Computed values

Q: What does r2SCAN+rVV10 give for bis(tert-butylimido)bis(dimethylamido)molybdenum adsorbed on a full inhibitor layer of trimethoxy(propyl)silane (bound by Si(nPr)(OMe)3 → SiC5H13O2* + CH2O* + ½ H2; 2.0 per nm²) on clean (110) facet of Mo (1.54 nm² periodic slab model)?
A: The shortest distance from the molecule's Mo to an inhibitor's H is 3.13 Å, the height of the precursor's Mo above the undisturbed layer's top heavy atom is 2.3 Å and the net Bader charge of the adsorbed molecule is 0.01 e.

Task: estimate the r2SCAN+rVV10 result for MoOCl4 adsorbed on a full inhibitor layer of butylphosphonic acid (bound by BuPO3H2 → PC4H10O3* + ½ H2; 5.6 per nm²), less one molecule per cell, on clean TiN(100) (1.78 nm² periodic slab model) (remark: the adsorbed precursor is ionized, so this holds only at about one per cell).
Answer: shortest distance from the molecule's Mo to an inhibitor's H 2.92 Å, height of the precursor's Mo above the undisturbed layer's top heavy atom 0.1 Å and net Bader charge of the adsorbed molecule -0.87 e

Task: estimate the r2SCAN+rVV10 result for MoO2Cl2 adsorbed on a full inhibitor layer of (dimethylamino)trimethylsilane (bound by SiMe3(NMe2) + H* → SiC3H9* + C2H7N; 2.0 per nm²) on β-Si3N4(0001) surface terminated with 6.0 OH nm⁻² and 6.0 NH nm⁻² (1.50 nm² periodic slab model) (remark: the slab has a lower form).
Answer: shortest distance from the molecule's Mo to an inhibitor's H 3.23 Å, height of the precursor's Mo above the undisturbed layer's top heavy atom 2.0 Å and net Bader charge of the adsorbed molecule -0.01 e

Task: estimate the r2SCAN+rVV10 result for bis(ethylbenzene)molybdenum adsorbed on a full inhibitor layer of aniline (bound by aniline + OH* → C6H6N* + H2O; 4.5 per nm²) on amorphous Al2O3 with 7.2 OH per nm² (1.11 nm² cell) (remark: crowded by its periodic images; one patch of a glass that a learned potential made; the slab has a lower form).
Answer: shortest distance from the molecule's Mo to an inhibitor's H 3.17 Å, height of the precursor's Mo above the undisturbed layer's top heavy atom 3.3 Å and net Bader charge of the adsorbed molecule 0.02 e

Q: What does r2SCAN+rVV10 give for MoO2Cl2 adsorbed on a full inhibitor layer of pyridine (bound by pyridine → C5H4N* + ½ H2; 4.7 per nm²) on clean (110) facet of W (1.48 nm² periodic slab model) (remark: it binds more strongly between the inhibitors; the adsorbed precursor is ionized, so this holds only at about one per cell)?
A: The shortest distance from the molecule's Mo to an inhibitor's H is 2.92 Å, the height of the precursor's Mo above the undisturbed layer's top heavy atom is 2.1 Å and the net Bader charge of the adsorbed molecule is -0.66 e.